Computed values

Task: estimate the HSE06//r²SCAN+rVV10 result for initially bare anatase TiO2(101), after replacing 7.8 O per nm² by S (1.16 nm² cell).
Answer: shift of the vacuum level from the unmodified surface (against the potential deep in the slab) 0.90 eV

Task: estimate the rev-vdW-DF2//r²SCAN+rVV10 result for OH-terminated amorphous HfO2 (6.7 nm⁻² initially) after OH-to-Cl exchange of 6.7 nm⁻² (1.20 nm² cell) (remark: a rebuilt layer, which a real surface needn't reach; one patch of a glass that a learned potential made).
Answer: shift of the vacuum level from the unmodified surface (against the potential deep in the slab) 2.13 eV